formula	symmetry	case	theory	remark	result
ordered MoSSe₀.₅Te₀.₅	Cm, monoclinic	(100) biaxial strain, ε = -1%	PET-OMAD-S+D3(BJ) (machine-learned potential)	-	lowest optical phonon at the zone centre (negative if imaginary) 118.9 cm⁻¹
ZnPbP2	I-42d	+2% biaxial strain in the (001) plane	r2SCAN meta-GGA	-	lowest optical phonon at the zone centre (negative if imaginary) 64.40 cm⁻¹
BaIr₂Ni	R3m, rhombohedral	-	r2SCAN meta-GGA	-	volume 22.6 Å³ per atom
Sr₂IrRhIn₄	Amm2, orthorhombic	-	DFT (PBEsol)	-	formation energy -0.46 eV per atom
Ta2AgCu5	P4/mmm	-	DFT (PBEsol)	-	elastic constant C33 223.3 GPa; elastic constant C44 117.3 GPa; Poisson's ratio (Hill average) 0.357; longitudinal speed of sound in a polycrystal 4.721 km/s; transverse speed of sound in a polycrystal 2.226 km/s; elastic Debye temperature 313.5 K
Mg₆Si₂N	Fm-3m, cubic	-	DFT (PBEsol)	-	bulk modulus 67 GPa
ordered Mg₀.₂₅Hg₀.₂₅Zn₀.₅Te	P3m1, trigonal	-	r2SCAN meta-GGA	doubtful: two programs disagree under PBEsol	mean lattice thermal conductivity at 300 K 2.676 W/(m K); lattice thermal conductivity across the c axis at 300 K 3.234 W/(m K); lattice thermal conductivity along the c axis at 300 K 1.559 W/(m K); mean lattice thermal conductivity at 300 K with a single isotope of each element 2.737 W/(m K)
Sc₂Pt₃Al	R-3m, rhombohedral	-	HSE06 hybrid DFT	-	computed band gap 0.00 eV